Simulation summary

In experiments on SiC (F-43m), the density is 3.21 g/cm³ (β (3C), 293 K) and a = 4.36 Å (3C, 300 K). We ran GGA-PBE on 3C-SiC and found that its density is 3.174 g/cm³, its mean nearest-neighbour distance is 1.896 angstrom, its lattice parameter a is 4.378 angstrom and its shortest interatomic distance involving Si is 1.896 angstrom.